{"compound": "spinel CdIn2O4", "space_group": "Fd-3m", "system": "neutral Cd vacancy, 28-atom cell, from the pure elements", "method": "DFT-PBE", "energy of formation [eV]": 5.45}
{"compound": "RbLi₂CaSe₄", "space_group": "Cm, no. 8", "system": "neutral vacant rubidium site, 32-atom supercell", "method": "DFT (LDA)", "remark": "doubtful", "density of states within about 0.4 eV of the Fermi energy [states/eV per atom]": 0.284}
{"compound": "GeTiO₄", "space_group": "P312, no. 149", "method": "SevenNet-0 (machine-learned potential)", "E_form [eV atom⁻¹]": -2.35}
{"compound": "WRuO₄", "space_group": "Cmmm, no. 65", "system": "(1 0 0)-oriented surface, 10.2 Å thick film", "method": "DFT-PBE", "E_vac − E_F [eV]": 5.55}
{"compound": "Lu₈Te", "space_group": "P-62m, no. 189", "system": "lanthanum dopant on a lutetium site (13-fold site), on 1 of 24 sublattice sites", "method": "DFT-PBE", "substitution energy E_sub [eV]": 0.23}
{"compound": "Al₂Cu", "space_group": "P2/m, no. 10", "system": "(0 0 1)-oriented surface, 6.5 Å thick film", "method": "DFT (LDA)", "density of states within about 0.2 eV of the Fermi energy [states/eV per atom]": 0.400}
{"compound": "WSSe", "space_group": "P3m1, no. 156", "system": "phosphorus dopant on a sulfur site (site 1 of 4), on 1 of 16 sublattice sites", "method": "r2SCAN+D3(BJ)-ATM", "substitution energy E_sub [eV]": 1.74}
{"compound": "LiF", "space_group": "Fm-3m", "system": "neutral Li vacancy, 32-atom cell", "method": "PBE+D3(BJ)", "total spin magnetic moment of the cell [μB]": 1, "maximum local spin moment [μB]": 0.096}
{"compound": "Ag2P2TeS5", "space_group": "Cm", "method": "DFT-PBE", "volumetric mass density [g/cm3]": 3.600, "⟨d_NN⟩ [angstrom]": 2.199, "unit cell dimension a [angstrom]": 11.08, "lattice parameter b [angstrom]": 7.534, "c [angstrom]": 7.824, "lattice parameter β (conventional cell) [deg]": 127.0}
{"compound": "ordered InTe₀.₅Se₀.₅", "space_group": "R3m, no. 160", "method": "PET-OMAD-S+D3(BJ) (machine-learned potential)", "C44 [GPa]": 11.65, "VRH Poisson's ratio": 0.286}
{"compound": "copper thiochromite", "space_group": "I4₁/amd, no. 141", "system": "cobalt dopant on a chromium site, on 1 of 8 sublattice sites", "method": "DFT-PBEsol", "unit cell dimension a [angstrom]": 6.814, "c [angstrom]": 9.624, "average distance from the impurity site to the 6 nearest atoms [angstrom]": 2.263, "volume change per atom [%]": -1.496}
{"compound": "In3Ga2P2As3", "space_group": "R3m", "system": "(11-20) surface, 4.1 Å film", "method": "DFT-r2SCAN", "⟨d_NN⟩ [angstrom]": 2.424, "slab thickness between the outermost nuclei [angstrom]": 2.829, "smallest interatomic separation [angstrom]": 2.285}
{"compound": "NiCuAl", "space_group": "P3m1, no. 156", "method": "EAM (force field)", "remark": "doubtful: it relaxed to a cell whose proportions differ from the given one's by over 8%", "C44 [GPa]": 20.81, "VRH Poisson's ratio": 0.336, "polycrystalline longitudinal sound velocity [km/s]": 3.980, "shear sound speed (polycrystalline) [km/s]": 1.977, "Debye temperature (elastic) [K]": 280.2}
{"compound": "ordered CdS₀.₂Te₀.₈", "space_group": "R3m, no. 160", "system": "(11-20)-oriented surface, 6.7 Å thick film", "method": "DFT (LDA)", "EA [eV]": 4.09}
{"compound": "SnSi2CGe2", "space_group": "P3m1", "system": "neutral Si-on-Ge antisite (3-fold site), under -2% of biaxial strain in the (0001) plane (on the ordered crystal's own axes), 54-atom cell, from the pure elements", "method": "DFT-PBEsol", "energy of formation [eV]": -0.07}
{"compound": "NiFe", "system": "thin (110)-oriented layer, thickness ≈ 9 Å, indexed as {100} in the underlying cubic cell, Ru substituted for the outermost Fe", "method": "optB86b-vdW", "density of states within about 0.2 eV of the Fermi energy [states/eV per atom]": 1.170, "spin polarisation in the vicinity of the Fermi level [%]": -17.23, "maximum local spin moment [μB]": 2.695}
{"compound": "SiO2", "space_group": "I41/amd", "system": "(100) surface, 5.3 Å film", "method": "HSE06@PBE", "computed energy gap [eV]": 6.04, "experiment": "bulk SiO2 (hexagonal, P3121): band gap = 8.9 eV (direct)"}
{"compound": "Zn₄SnSiO₈", "space_group": "F-43m, no. 216", "system": "nitrogen dopant on an oxygen site (1-fold site), on 1 of 32 sublattice sites", "method": "DFT-r2SCAN", "substitution energy E_sub [eV]": 4.82}
{"compound": "MgCd₂SeTe₂", "space_group": "P3m1, no. 156", "system": "(11-20)-oriented surface, 9.1 Å thick film", "method": "DFT-PBE", "γ_surf [J/m2]": 0.22}
{"compound": "RuRhAl₂", "space_group": "P4/mmm, no. 123", "method": "DFT-PBEsol", "B_0 [GPa]": 217}
{"compound": "MgZnSe2", "space_group": "R3m", "method": "PET-OMAD-S (machine-learned potential)", "C44 [GPa]": 15.58}
{"compound": "ordered TiGe₀.₅Si₁.₅", "space_group": "C2, no. 5", "method": "SevenNet-0 (machine-learned potential)", "E_form [eV atom⁻¹]": -0.55}
{"compound": "lead(II) selenide", "system": "two-dimensional structure", "method": "HSE06@PBE", "computed energy gap [eV]": 1.69}
{"compound": "Cd₂PI", "space_group": "P3m1, no. 156", "system": "neutral vacant cadmium site (4-fold site), supercell size: 36 atoms, reference: pure elements", "method": "PBE+D3", "remark": "doubtful: it includes the strain energy of another functional's geometry", "energy of formation [eV]": 1.08}